Computed values

Task: estimate the r²SCAN result for Co1 Ga3 in Pnma.
Answer: permittivity at 633 nm (ε1) 9.7 and permittivity at 633 nm (ε2) 22